- Heusler ScCu2In: PBEsol energy of formation -0.35 eV per atom
- tin hexaselenohypodiphosphate (#14): r²SCAN+rVV10 energy of formation -0.29 eV per atom
- Co2Ge3O8 (#31): r2SCAN energy of formation -1.59 eV per atom
- potassium lithium cadmium telluride (KLiCdTe2) (#119): r²SCAN+rVV10 energy of formation -0.99 eV per atom